Calculated properties

GeSi₁₁ (C2, #5), applied [100]–[010] shear of +0.75% | DFT (r2SCAN) | orientationally averaged effective hole mass (harmonic average): 0.216 m_0 | elastic strain energy: 0.294 meV atom⁻¹ | τ: 0.612 GPa
TaNb3 (Pm-3n) | revPBE (remark: doubtful) | average DOS within approximately ±0.2 eV of the Fermi level: 1.296 states/eV per atom
YAl2Si2 (P-3m1), +2.4% uniaxial strain along [1-100], other dimensions held | DFT (r2SCAN) | average nearest-neighbor distance: 2.607 Å | min. Al–1NN distance: 2.513 Å | longest Al–neighbour distance in the first coordination sphere: 2.532 Å
AlBaHSi (P3m1, #156) | MS2 (remark: doubtful: it includes the strain energy of another functional's geometry) | enthalpy of formation: -0.52 eV atom⁻¹
BaCaO₆Ti₂ (P4/mmm, #123), +4.5% equibiaxial strain in (110) | DFT (r2SCAN) | volume per atom: 12.9 A^3/atom
beta-Mg₂Si | GW (G0W0 from PBE) | calculated Eg (direct): 2.381 eV [measured: smallest direct gap = 2.17 eV]
GaPd₂ (P-62m, #189) | PET-OMat-S (machine-learned potential) | VRH shear modulus G: 41.44 GPa | Hill Young's modulus EH: 113.4 GPa | elastic tensor component C11: 208.8 GPa | elastic tensor component C12: 138.2 GPa | elastic tensor component C13: 119.5 GPa | elastic tensor component C33: 151.5 GPa
Ba₂Cu₂MnO₅ (Cmmm, #65) | DFT (r2SCAN) | calculated k-mesh bandgap (can be wider than the actual bandgap, values under 0.1 eV given as 0): 0.00 eV
Ge₈Se₃Te₅ (Cm, #8), +3% equibiaxial strain in (001) | DFT (r2SCAN) | volume per atom: 27.3 A^3/atom
Ga₂InP₃ (P3m1, #156) | PBE+D3(BJ) | volume per atom: 22.1 A^3/atom
BiSbSe₂Te, free-standing 2D crystal, isotropic in-plane strain of +1% | MACE-MPA-0 (machine-learned potential) | elastic strain energy: 1.400 meV atom⁻¹ | mean in-plane 2D stress (positive = tensile): 0.714 N/m
body-centered cubic Ru | rSCAN | average DOS within approximately ±0.2 eV of the Fermi level: 1.856 states/eV per atom | average band velocity magnitude at EF: 3.829 10⁵ m/s